Calculated properties

- GaN, defect pair of a substitutional iron impurity at the gallium site and a substitutional beryllium impurity at the gallium site, charge -1, spin 5/2, about C1 symmetry, nucleus: Ga with 4 N at 1.94 to 1.96 Å, 3.24 Å from the atom with the most spin: r2SCAN on HSE06 geometries nuclear quadrupole coupling constant (NQCC) of gallium-69 2.38 MHz, spin-up minus spin-down electron count in the atom's Voronoi cell 0.010 electrons